Computed values

We ran GLLB-SC on AlSiO₃ (#162) and found that its directionally averaged hole effective mass (harmonic mean) is 0.979 m_0.

When PtCu (#5) (-1.2% isotropic strain within the (100) plane) is calculated with DFT (PBEsol), the cell volume per atom is 13.2 Å³ per atom.